- InGaZnO4 with an amorphous structure, O atom (bonded to 1 In, 1 Ga and 1 Zn; 3.35 Å from the defect) at an O vacancy with one H 2.1 Å away (charge -1; as H on metal; the missing O was bonded to 1 Ga and 2 Zn; the metals nearest to the vacant site are Zn at 1.4 Å, Ga at 1.6 Å, Zn at 2.8 Å, Zn at 3.4 Å and Zn at 3.6 Å): LAK on r2SCAN geometries (remark: such values missed their lab check; a learned potential made the glass; metals trap two of the electrons, and in HSE06 such forms are almost never as stable as charge +1) ¹⁷O quadrupolar coupling constant C_Q 4.26 MHz
- non-crystalline Ga-Zn oxide of metal composition Ga:Zn = 2:1, O atom (bonded to 2 Ga and 1 Zn at 1.85 to 2.02 Å), defect-free, quenched sample 6: r2SCAN with semicore states (remark: such values missed their lab check; a learned potential made the glass) ¹⁷O quadrupolar coupling constant C_Q 5.31 MHz
- non-crystalline In-Ga oxide of metal composition In:Ga = 1:5, O atom (bonded to 1 In and 2 Ga at 1.82 to 2.05 Å), defect-free, quenched sample 8: LAK on r2SCAN geometries (remark: such values missed their lab check; a learned potential made the glass) ¹⁷O quadrupolar coupling constant C_Q 4.15 MHz
- non-crystalline In-Ga oxide of metal composition In:Ga = 3:1, O atom (bonded to 3 In; 1.49 Å from the defect) at interstitial H (charge +1; as a hydroxyl; nearest metals In at 2.4 Å, In at 2.4 Å, In at 2.8 Å, In at 2.9 Å and In at 2.9 Å): HSE06 on r2SCAN geometries (remark: such values missed their lab check; a learned potential made the glass) ¹⁷O quadrupolar coupling constant C_Q 4.40 MHz
- amorphous In-Ga-Zn oxide (In:Ga:Zn = 1:1:2), O atom (bonded to 1 In, 1 Ga and 1 Zn; 3.37 Å from the defect) at an O vacancy (charge +2; the missing O was bonded to 1 Ga and 2 Zn; nearest metals Zn at 2.4 Å, Zn at 2.5 Å, Ga at 3.0 Å, Zn at 3.1 Å and Ga at 3.3 Å): DFT (r2SCAN) (remark: such values missed their lab check; a learned potential made the glass) ¹⁷O quadrupolar coupling constant C_Q 4.69 MHz, electric-field-gradient (EFG) asymmetry η 0.79
- amorphous oxide with a metal composition of In:Ga:Zn = 2:1:3, O atom (bonded to 1 In, 1 Ga and 1 Zn; 2.71 Å from the defect) at interstitial H (charge -1; as H on metal; nearest metals Ga at 1.6 Å, Zn at 1.9 Å, Zn at 3.1 Å, In at 3.2 Å and In at 3.3 Å): LAK on r2SCAN geometries (remark: such values missed their lab check; a learned potential made the glass; usually not the lowest form at this charge; includes a lasting rearrangement of the glass) ¹⁷O quadrupolar coupling constant C_Q 2.93 MHz
- amorphous oxide with a metal composition of In:Ga:Zn = 3:2:1, O atom (bonded to 4 In; 3.85 Å from the defect) at interstitial H (charge +1; as a hydroxyl; nearest metals Ga at 2.4 Å, In at 2.6 Å, Ga at 2.7 Å, Ga at 3.1 Å and Ga at 3.2 Å): HSE06 on r2SCAN geometries (remark: such values missed their lab check; a learned potential made the glass; includes a lasting rearrangement of the glass) ¹⁷O quadrupolar coupling constant C_Q 2.04 MHz
- amorphous oxide with a metal composition of In:Ga:Zn = 3:1:1, O atom (bonded to 4 In at 2.07 to 2.28 Å), defect-free, quenched sample 8: r2SCAN with semicore states (remark: such values missed their lab check; a learned potential made the glass) ¹⁷O quadrupolar coupling constant C_Q -2.85 MHz
- non-crystalline Ga-Zn oxide of metal composition Ga:Zn = 5:1, O atom (bonded to 3 Ga and 1 Zn at 1.85 to 2.40 Å), defect-free, quenched sample 3: r2SCAN with semicore states (remark: such values missed their lab check; a learned potential made the glass) ¹⁷O quadrupolar coupling constant C_Q 3.71 MHz
- amorphous In-Ga oxide (In:Ga = 1:2), O atom (bonded to 1 In and 2 Ga; 2.55 Å from the defect) at an O vacancy with one H 2.3 Å away (charge -1; as H on metal; the missing O was bonded to 1 In and 3 Ga; the metals nearest to the vacant site are Ga at 1.6 Å, Ga at 1.7 Å, Ga at 2.3 Å, In at 2.7 Å and Ga at 3.3 Å): DFT (r2SCAN) (remark: such values missed their lab check; a learned potential made the glass; metals trap two of the electrons, and in HSE06 such forms are almost never as stable as charge +1) ¹⁷O quadrupolar coupling constant C_Q 5.43 MHz, electric-field-gradient (EFG) asymmetry η 0.79
- amorphous Ga2O3, O atom (bonded to 3 Ga; 3.40 Å from the defect) at an O vacancy (charge 0; the missing O was bonded to 2 Ga; nearest metals Ga at 1.4 Å, Ga at 1.6 Å, Ga at 2.7 Å, Ga at 3.6 Å and Ga at 3.6 Å): DFT (r2SCAN) (remark: such values missed their lab check; a learned potential made the glass) ¹⁷O quadrupolar coupling constant C_Q 5.52 MHz, electric-field-gradient (EFG) asymmetry η 0.29
- amorphous oxide with a metal composition of In:Ga:Zn = 1:4:1, O atom (bonded to 1 In and 2 Ga; 3.73 Å from the defect) at interstitial H (charge -1; as a hydroxyl; nearest metals Ga at 2.4 Å, Zn at 2.5 Å, Ga at 2.8 Å, In at 2.8 Å and Zn at 3.0 Å): DFT (r2SCAN) (remark: such values missed their lab check; a learned potential made the glass; metals trap two of the electrons, and in HSE06 such forms are almost never as stable as charge +1) ¹⁷O quadrupolar coupling constant C_Q 5.24 MHz, electric-field-gradient (EFG) asymmetry η 0.23
- non-crystalline Ga-Zn oxide of metal composition Ga:Zn = 1:1, O atom (bonded to 2 Ga and 1 Zn; 3.49 Å from the defect) at an O vacancy holding one H (charge +1; as H on metal; the missing O was bonded to 2 Ga and 1 Zn; nearest metals Ga at 1.8 Å, Zn at 2.0 Å, Ga at 3.1 Å, Ga at 3.5 Å and Zn at 3.6 Å): DFT (r2SCAN) (remark: such values missed their lab check; a learned potential made the glass) ¹⁷O quadrupolar coupling constant C_Q 6.13 MHz, electric-field-gradient (EFG) asymmetry η 0.41
- non-crystalline Ga-Zn oxide of metal composition Ga:Zn = 1:5, O atom (bonded to 2 Ga and 1 Zn; 2.99 Å from the defect) at an O vacancy holding two H (charge 0; as two H on metals; the missing O was bonded to 2 Ga and 1 Zn; nearest metals Ga at 1.8 Å, Zn at 2.0 Å, Ga at 2.8 Å, Zn at 3.2 Å and Zn at 3.3 Å): DFT (r2SCAN) (remark: such values missed their lab check; a learned potential made the glass; includes a lasting rearrangement of the glass) ¹⁷O quadrupolar coupling constant C_Q 5.69 MHz, electric-field-gradient (EFG) asymmetry η 0.61
- amorphous oxide with a metal composition of In:Ga:Zn = 2:3:1, O atom (bonded to 3 In and 1 Ga; to 2 In and 1 Ga without the defect; 2.48 Å from the defect) at an O vacancy holding one H (charge -1; as H on metal; the missing O was bonded to 1 In, 2 Ga and 1 Zn; nearest metals Ga at 1.6 Å, Ga at 1.8 Å, Zn at 2.5 Å, In at 2.8 Å and Ga at 3.3 Å): DFT (r2SCAN) (remark: such values missed their lab check; a learned potential made the glass; metals trap two of the electrons, and in HSE06 such forms are almost never as stable as charge +1) ¹⁷O quadrupolar coupling constant C_Q 3.33 MHz, electric-field-gradient (EFG) asymmetry η 0.47
- non-crystalline In-Zn oxide of metal composition In:Zn = 2:1, O atom (bonded to 3 In and 1 Zn; 2.84 Å from the defect) at interstitial H (charge +1; as a hydroxyl; nearest metals In at 2.6 Å, In at 2.7 Å, In at 2.7 Å, Zn at 2.8 Å and In at 2.9 Å): LAK on r2SCAN geometries (remark: such values missed their lab check; a learned potential made the glass; includes a lasting rearrangement of the glass) ¹⁷O quadrupolar coupling constant C_Q 2.38 MHz
- non-crystalline Ga-Zn oxide of metal composition Ga:Zn = 1:2, O atom (bonded to 4 Zn; 2.98 Å from the defect) at an O vacancy holding one H (charge -1; as H on metal; the missing O was bonded to 1 Ga and 2 Zn; nearest metals Zn at 1.4 Å, Ga at 1.6 Å, Zn at 2.3 Å, Zn at 3.2 Å and Zn at 3.3 Å): DFT (r2SCAN) (remark: such values missed their lab check; a learned potential made the glass; metals trap two of the electrons, and in HSE06 such forms are almost never as stable as charge +1) ¹⁷O quadrupolar coupling constant C_Q 1.62 MHz, electric-field-gradient (EFG) asymmetry η 0.58
- non-crystalline In-Zn oxide of metal composition In:Zn = 1:2, O atom (bonded to 1 In and 3 Zn at 1.95 to 2.16 Å), defect-free, quenched sample 6: LAK on r2SCAN geometries (remark: such values missed their lab check; a learned potential made the glass) ¹⁷O quadrupolar coupling constant C_Q 1.93 MHz
- amorphous oxide with a metal composition of In:Ga:Zn = 1:3:6, O atom (bonded to 2 Ga and 2 Zn at 1.88 to 2.13 Å), defect-free, quenched sample 6: r2SCAN with semicore states (remark: such values missed their lab check; a learned potential made the glass) ¹⁷O quadrupolar coupling constant C_Q -4.03 MHz
- amorphous In-Ga oxide (In:Ga = 2:1), O atom (bonded to 3 In; 3.45 Å from the defect) at an O vacancy (charge 0; the missing O was bonded to 4 In; nearest metals In at 1.8 Å, In at 1.9 Å, In at 2.4 Å, In at 2.5 Å and Ga at 3.5 Å): DFT (r2SCAN) (remark: such values missed their lab check; a learned potential made the glass) ¹⁷O quadrupolar coupling constant C_Q 3.45 MHz, electric-field-gradient (EFG) asymmetry η 0.64
- non-crystalline In-Ga oxide of metal composition In:Ga = 1:1, O atom (bonded to 1 In and 2 Ga; 3.46 Å from the defect) at an O vacancy (charge 0; the missing O was bonded to 3 Ga; nearest metals Ga at 1.5 Å, Ga at 1.6 Å, Ga at 2.4 Å, In at 3.4 Å and Ga at 3.4 Å): HSE06 on r2SCAN geometries (remark: such values missed their lab check; a learned potential made the glass) ¹⁷O quadrupolar coupling constant C_Q 5.74 MHz
- amorphous In-Zn oxide (In:Zn = 1:3), O atom (bonded to 1 In and 3 Zn; 2.62 Å from the defect) at an O vacancy holding one H (charge +1; as H on metal; the missing O was bonded to 1 In and 3 Zn; nearest metals In at 1.8 Å, Zn at 2.1 Å, Zn at 2.2 Å, Zn at 2.2 Å and In at 3.3 Å): HSE06 on r2SCAN geometries (remark: such values missed their lab check; a learned potential made the glass) ¹⁷O quadrupolar coupling constant C_Q -1.53 MHz
- amorphous In-Ga-Zn oxide (In:Ga:Zn = 10:1:1), O atom (bonded to 3 In; 1.79 Å from the defect) at interstitial H (charge +1; as a hydroxyl; nearest metals In at 2.4 Å, In at 2.6 Å, In at 2.7 Å, In at 2.8 Å and In at 3.1 Å): HSE06 on r2SCAN geometries (remark: such values missed their lab check; a learned potential made the glass) ¹⁷O quadrupolar coupling constant C_Q 3.99 MHz
- non-crystalline In-Zn oxide of metal composition In:Zn = 5:1, O atom (bonded to 4 In; 2.93 Å from the defect) at an O vacancy with one H 2.1 Å away (charge -1; as H on metal; the missing O was bonded to 3 In; the metals nearest to the vacant site are In at 1.7 Å, In at 1.8 Å, In at 2.2 Å, In at 3.6 Å and In at 3.9 Å): DFT (r2SCAN) (remark: such values missed their lab check; a learned potential made the glass; the structure isn't a minimum in HSE06; metals trap two of the electrons, and in HSE06 such forms are almost never as stable as charge +1) ¹⁷O quadrupolar coupling constant C_Q 1.72 MHz, electric-field-gradient (EFG) asymmetry η 0.80